First-principles data

With DFT-HSE06, we obtain for a phosphorus–chlorine defect pair (P_Si–Cl_C) in 4H-carborundum (remark: shallow levels aren't counted) a most negative stable charge state of -1 e.
Calculations on a vacancy on the silicon sublattice in silicon(IV) sulfide (SiS₂) (space group P2₁/c) (growth conditions most conducive to defect formation) with r²SCAN+rVV10 with HSE06 band edges (remark: further charges may be stable) yield a defect formation energy ΔH_D,q (q = -4, E_F = E_V) of 16.05 eV.